Crystal  Functional  Remark  Surface reaction energy ΔE, each adsorbate in its own cell [eV]
dissociation of adsorbed cyclo[C(C(C)(CH₃))CCC(CH)CHCH] into cyclo[C(C(C)(CH₃))CCC(C)CHCH]* and H* on Ru(0001)  r²SCAN+rVV10//rev-vdW-DF2  not checked against measurements  -0.11